PET-OMat-S (machine-learned potential) run on Ce2SnPbO6 (space group R3), (0001) in-plane biaxial strain of +2% (remark: doubtful) finished: energy relative to the unstrained cell = 6.499 meV/atom, mean in-plane stress, positive in tension = 2.939 GPa
GGA-PBEsol run on TlGaS2, 2D sheet, in-plane εxx = εyy = -1% finished: energy relative to the unstrained cell = 1.804 meV/atom, mean in-plane stress, positive in tension = -0.872 N/m
r2SCAN meta-GGA run on BaPbSn2O6 (space group P4/mmm) (remark: doubtful: it includes the strain energy of another functional's geometry) finished: formation energy = -2.07 eV/atom
AM05 run on CdZnTe2 (space group R3m), (0001) in-plane biaxial strain of -2.25% finished: volume = 30.4 Å³/atom
PET-MAD-S 1.6 (machine-learned potential) run on NbW2MoSi8 (space group P2/m), +0.75% biaxial strain in the (010) plane finished: volume = 13.7 Å³/atom
GGA-PBE run on Pb2SnHf3O9 (space group P4/mmm) finished: hole mass (harmonic mean over directions) = 0.466 m_e
GGA-PBE run on Cu3Ag3Sn2 (space group P4mm) finished: volume = 17.4 Å³/atom
PET-OMat-S (machine-learned potential) run on Hf3CN2 (space group Cmcm) finished: volume = 12.0 Å³/atom
GGA-PBEsol run on TaAl (space group Cmmm) finished: volume = 16.4 Å³/atom
GGA-PBEsol run on WSiC2 (space group P3m1), +1.5% shear strain between [11-20] and [1-100] finished: mean distance to the nearest neighbour = 1.920 Å, shortest distance from W to its first shell of neighbours = 1.976 Å, longest distance from W to its first shell of neighbours = 2.096 Å
r2SCAN meta-GGA run on ScAlO3 (space group C2/c), under 12 GPa pressure finished: longest distance from Al to its first shell of neighbours = 1.852 Å, change in volume = -5.013 %
optB86b-vdW run on Pb3HfTi2O9 (space group P-3m1) finished: hole mass (harmonic mean over directions) = 0.515 m_e
GGA-PBEsol run on rock-salt SnSe (space group Fm-3m) finished: lattice constant a = 5.952 Å, density = 6.228 g/cm³, mean distance to the nearest neighbour = 2.976 Å; vs observed: a = 6.02 Å (cF8); SnSe (Pnma): density 6.179 g/cm³ (273 K)
GGA-PBEsol run on Si2GeSn (space group P-4m2), (110) in-plane biaxial strain of -0.5% finished: lowest optical phonon at the zone centre (negative if imaginary) = 69.09 cm⁻¹
PET-OMat-S (machine-learned potential) run on MgSn3 (space group P63/mmc) finished: volume = 26.1 Å³/atom
GGA-PBEsol run on Ni2Cu (space group I4/mmm), +2% biaxial strain in the (001) plane finished: net magnetic moment = 0.30 μB/atom
GGA-PBE run on AlHO2, 2D sheet finished: electron affinity = 2.23 eV
PBE+D3(BJ) run on Sn5ZnO6 (space group Pmm2), +2% uniaxial strain along [010], other dimensions held finished: calculated band gap = 0.41 eV
GGA-PBE run on Sr2ZrTiO6 (space group Amm2) finished: formation energy = -3.18 eV/atom
r2SCAN meta-GGA run on W2S3Te (space group P-6m2), P3m1 atomic arrangement with 15% mixed pairs finished: calculated band gap = 0.15 eV
GGA-PBE run on LiBiCl6 (space group R-3) finished: calculated band gap = 0.69 eV
PW91 run on Hf2N2O (space group Cmc21) (remark: doubtful: it includes the strain energy of another functional's geometry) finished: formation energy = -2.01 eV/atom
GGA-PBEsol run on CoNiSi2 (space group Pmn21), (100) in-plane biaxial strain of +3% finished: longest distance from Si to its first shell of neighbours = 2.599 Å, strain normal to the (100) plane = -5.080 %
CHGNet 0.3.0 (machine-learned potential) run on Ga2Al3As5 (space group I-4m2), (001) in-plane biaxial strain of +0.8% finished: energy relative to the unstrained cell = 0.332 meV/atom, mean in-plane stress, positive in tension = 0.221 GPa